Calculated properties

DFT (r2SCAN) gives Ni2ZnAl (P4/mmm) a net magnetic moment of 0.00 μB per atom.
r2SCAN+rVV10 gives InTeF$_7$ (P2$_1$) a net magnetic moment of 0.00 μB per atom.
hybrid DFT (HSE06) predicts that LiBaAgS$_2$ (P4/nmm) has a net magnetic moment of 0.00 μB per atom.
r2SCAN+D4 gives Ge4As2Te7 (R3m) a net magnetic moment of 0.00 μB per atom.
DFT (r2SCAN) predicts that Rh$_5$Pt$_3$Ge$_4$ (Pm) has a net magnetic moment of 0.00 μB per atom.
DFT (r2SCAN) predicts that KLiCoS2 (P21/c) has a net magnetic moment of 0.00 μB per atom.
r2SCAN+U gives CoBrF (I212121) a net magnetic moment of 0.00 μB per atom.
DFT (r2SCAN) predicts that VCoAs (Pnma) has a net magnetic moment of 0.00 μB per atom.
DFT (r2SCAN) gives YPtGe (I4$_1$md) a net magnetic moment of 0.00 μB per atom.
DFT (r2SCAN) gives GdMg$_2$Au$_3$ (P$\bar{3}$m1) a net magnetic moment of 1.26 μB per atom.
DFT (r2SCAN) predicts that wurtzite LiBr has a net magnetic moment of 0.00 μB per atom.
DFT (r2SCAN) gives TlFeSe$_2$ (P3m1) a net magnetic moment of 0.00 μB per atom.
DFT (r2SCAN) predicts that RbNaSiF$_6$ (P4$_2$/mmc) has a net magnetic moment of 0.00 μB per atom.
r2SCAN+rVV10 predicts that CuFeSe2 (I-42d) has a net magnetic moment of 0.00 μB per atom.
DFT (r2SCAN) gives CaFeON (C2) a net magnetic moment of 0.00 μB per atom.
r2SCANh gives PbSb2O6 (P-31m) a net magnetic moment of 0.00 μB per atom.